r2SCAN predicts that Sr3FeVReO9 (P4mm) has a density of 6.49 g/cm³, an energy above competing phases of 62 meV/atom, a cohesive energy of 5.79 eV/atom and a states at Fermi level of 0.16 per eV per atom.

r2SCAN predicts that orthorhombic cadmium germanium diphosphide (Pna2₁) has a net magnetic moment of 0.0 μB per atom.